Computed values

α-SiZr; r2SCAN; formation enthalpy -0.98 eV per atom [lab value: formation enthalpy -37 kcal/mol (FeB type, 298 K)]
Na2ZnSnO4 (space group Pc); r2SCAN; formation enthalpy -1.73 eV per atom